First-principles data

| Crystal | Symmetry | Theory | Result |
|---|---|---|---|
| triclinic In$_3$Ga$_3$N$_3$PAs$_2$ | P1 | r²SCAN | average distance between each Ga atom and its closest neighbour 2.053 Å |
| monoclinic In$_5$GaAl$_2$N$_4$P$_4$ | Pm | r²SCAN | average distance between each Ga atom and its closest neighbour 1.954 Å; average distance between each In atom and its closest neighbour 2.225 Å |